DFT results

Ba2MnH7 in #8 / PET-OMat-S+D3(BJ) (machine-learned potential) / lowest zone-centre optic mode frequency (negative when imaginary): 50.90 1/cm
PbSe2 in #205 / GFN1-xTB (tight binding) / lowest zone-centre optic mode frequency (negative when imaginary): 37.66 1/cm
LiGaSeS in #24, under biaxial strain of +1.5% in the (001) plane / r²SCAN (remark: doubtful: two programs disagree under PBEsol) / shortest S nearest-neighbour distance: 2.297 Å
In2GaAsP2 in #44 / r2SCAN0 / calculated band gap: 2.15 eV
Mg2Y3Hf in P4/mmm / GGA-PBEsol / mean atomic volume: 26.4 Å^3/atom
Ti2ZrMoN4 in P-6m2 / GGA-PBEsol / formation energy: -1.32 eV/atom
BaPtSi3 in #107 / r2SCAN+D3(BJ) / near-Fermi-level density of states (DOS, window half-width ≈ 0.2 eV): 0.310 states/eV per atom
HfTaAu in P4/nmm / LDA (VWN) / near-Fermi-level density of states (DOS, window half-width ≈ 0.2 eV): 0.792 states/eV per atom
Mg6AgSn in P4/mmm / optB88-vdW / formation energy: -0.12 eV/atom
Rh2In3Sn in #42 / GGA-PBEsol / average distance from In to its 15 nearest neighbors: 3.219 Å
Ba3Zr2SnO9 in P-3m1 / r²SCAN / mean atomic volume: 14.6 Å^3/atom
Zr6C5 in C2/m / MACE-MPA-0 (machine-learned potential) / formation energy: -0.87 eV/atom